First-principles data

At the rev-vdW-DF2 level, Pt3SSe3Te2 (Cm) (+1% biaxial strain in the (001) plane) shows an average volume per atom of 23 Å3/atom.